DFT results

| crystal | case | method | remark | quadrupole coupling constant C_Q of ¹¹⁵In [MHz] |
|---|---|---|---|---|
| amorphous form of InGaZnO4 | In atom (bonded to 6 O; 2.90 Å from the defect) at interstitial H (charge -1; as a hydroxyl; nearest metals Zn at 2.4 Å, Ga at 2.7 Å, In at 2.8 Å, In at 2.9 Å and Zn at 3.3 Å) | HSE06 on r2SCAN geometries | such values missed their lab check, which had only other elements; a learned potential made the glass; metals trap two of the electrons, and in HSE06 such forms are almost never as stable as charge +1; includes a lasting rearrangement of the glass | 232 |